DFT results

r2SCAN+rVV10 predicts that C7H4CdN4O3 in P21/c, No. 14 has an electron density of states mass of 6.1 m_e, an effective density of conduction states at 300 K of 3.8e+20 per cm³, a distance to the next conduction band of 0.00 eV, a hole mass of 30 m_e, a hole density of states mass of 16 m_e and an effective density of valence states at 300 K of 1.5e+21 per cm³.
r2SCAN+rVV10 predicts that YBiO2Br2 in P4mm has an electron density of states mass of 0.31 m_e, an effective density of conduction states at 300 K of 4.3e+18 per cm³, a distance to the next conduction band of 1.90 eV, a hole mass of 1.6 m_e, a hole density of states mass of 6.8 m_e and an effective density of valence states at 300 K of 4.5e+20 per cm³.
r2SCAN+rVV10 predicts that BeIn2Cl4 in I-42m, No. 121 has an electron density of states mass of 0.22 m_e, an effective density of conduction states at 300 K of 2.6e+18 per cm³, a distance to the next conduction band of 2.42 eV, a hole mass of 0.086 m_e, a hole density of states mass of 0.55 m_e and an effective density of valence states at 300 K of 1e+19 per cm³.
DFT (r2SCAN) predicts that CaCm2H8 in Immm has an electron density of states mass of 1.5 m_e, an effective density of conduction states at 300 K of 4.7e+19 per cm³, a distance to the next conduction band of its spin of 0.13 eV, a hole mass of 0.19 m_e, a hole density of states mass of 0.89 m_e and an effective density of valence states at 300 K of 2.1e+19 per cm³.
r2SCAN+rVV10 gives C12H13B2N in P-1 an electron density of states mass of 6.9 m_e, an effective density of conduction states at 300 K of 4.5e+20 per cm³, a distance to the next conduction band of 0.02 eV, a hole mass of 4.3 m_e, a hole density of states mass of 5.7 m_e and an effective density of valence states at 300 K of 3.4e+20 per cm³.
r2SCAN+rVV10 gives C8H24Cl6N2Re in Fm-3m, No. 225 an electron density of states mass of 14 m_e, an effective density of conduction states at 300 K of 1.3e+21 per cm³, a distance to the next conduction band of its spin of 0.00 eV, a distance to the conduction bottom of the other spin of 1.24 eV, a hole density of states mass of 22 m_e and an effective density of valence states at 300 K of 2.6e+21 per cm³.
r2SCAN+rVV10 gives K3TlU2Te6 in C2/m, No. 12 an electron density of states mass of 12 m_e, an effective density of conduction states at 300 K of 1.1e+21 per cm³, a distance to the next conduction band of its spin of 0.20 eV, a hole mass of 2.2 m_e, a hole density of states mass of 3.0 m_e and an effective density of valence states at 300 K of 1.3e+20 per cm³.
r2SCAN+rVV10 gives KSbSeS in C2, No. 5 an electron density of states mass of 1.1 m_e, an effective density of conduction states at 300 K of 3e+19 per cm³, a distance to the next conduction band of 0.09 eV, a hole mass of 0.92 m_e, a hole density of states mass of 0.95 m_e and an effective density of valence states at 300 K of 2.3e+19 per cm³.
r2SCAN+rVV10 gives KTl3Cl4 in Cmmm, No. 65 an electron density of states mass of 0.58 m_e, an effective density of conduction states at 300 K of 1.1e+19 per cm³, a distance to the next conduction band of 0.20 eV, a hole mass of 0.46 m_e, a hole density of states mass of 0.59 m_e and an effective density of valence states at 300 K of 1.1e+19 per cm³.
r2SCAN+rVV10 predicts that RbK2TlCl4 in P2/m, No. 10 has an electron density of states mass of 0.74 m_e, an effective density of conduction states at 300 K of 1.6e+19 per cm³, a distance to the next conduction band of 0.72 eV, a hole mass of 4.1 m_e, a hole density of states mass of 5.4 m_e and an effective density of valence states at 300 K of 3.1e+20 per cm³.
DFT (r2SCAN) predicts that LuCuS2 in Pnma, No. 62 has an electron density of states mass of 1.6 m_e, an effective density of conduction states at 300 K of 5.2e+19 per cm³, a distance to the next conduction band of 0.00 eV, a hole mass of 1.1 m_e, a hole density of states mass of 1.1 m_e and an effective density of valence states at 300 K of 3e+19 per cm³.
DFT (r2SCAN) gives Zn2TiO4 in P4322 an electron density of states mass of 1.9 m_e, an effective density of conduction states at 300 K of 6.7e+19 per cm³, a distance to the next conduction band of 0.23 eV, a hole mass of 2.2 m_e, a hole density of states mass of 6.5 m_e and an effective density of valence states at 300 K of 4.1e+20 per cm³.
r2SCAN+U+rVV10 gives KPbVBr6 in P-31c an electron density of states mass of 12 m_e, an effective density of conduction states at 300 K of 1e+21 per cm³, a distance to the next conduction band of its spin of 0.00 eV, a distance to the conduction bottom of the other spin of 1.31 eV, a hole mass of 4.3 m_e and a hole density of states mass of 6.1 m_e.
DFT (r2SCAN) predicts that GeF3 in R-3, No. 148 has an electron density of states mass of 2.0 m_e, an effective density of conduction states at 300 K of 6.9e+19 per cm³, a distance to the next conduction band of 1.60 eV, a hole mass of 3.4 m_e, a hole density of states mass of 13 m_e and an effective density of valence states at 300 K of 1.2e+21 per cm³.
r2SCAN+rVV10 predicts that (NH4)2Si(NH3)S3·2NH3 in P-1, No. 2 has an electron density of states mass of 0.41 m_e, an effective density of conduction states at 300 K of 6.6e+18 per cm³, a distance to the next conduction band of 0.76 eV, a hole mass of 25 m_e, a hole density of states mass of 12 m_e and an effective density of valence states at 300 K of 9.8e+20 per cm³.
r2SCAN+rVV10 gives C14H6Cl2F4N6 in P21/c, No. 14 an electron density of states mass of 12 m_e, an effective density of conduction states at 300 K of 1e+21 per cm³, a distance to the next conduction band of 0.00 eV, a hole mass of 2.2 m_e, a hole density of states mass of 4.9 m_e and an effective density of valence states at 300 K of 2.8e+20 per cm³.